Simulation summary

The (102) face of tetragonal tricalcium aluminate (Ca₃Al₂O₆) (I4/mmm) was studied in r2SCAN+rVV10, where its surface energy equals 1.5 J/m².